Computed values

crystal; system; theory; remark; result
Sb at the coincidence interface of Cu(111) with Ta-terminated trigonal Ta2N(0001); one solute atom per 0.72 nm², matched at 13:9 surface cells, rotated by 13.9°, Ta2N strained by -1.2% and -1.2%; r2SCAN; "not checked against measurements; an idealized interface, with no sites tried inside the Ta2N; the conductor would break within itself first"; E_seg,FS (solute, bulk Cu substitutional site to Ta2N fracture surface, negative if bound) -2.85 eV
interfacial Ga in the Cu(111)/N-TiN(111) coincidence interface (N-terminated TiN); areal solute density 1/0.66 nm⁻², commensurate 4:3 surface cells, θ = 30°, ε(TiN) = -2.4%, -2.4%; r2SCAN; "not checked against measurements; an idealized interface, with no sites tried inside the TiN"; E_seg,FS (solute, bulk Cu substitutional site to TiN fracture surface, negative if bound) -0.78 eV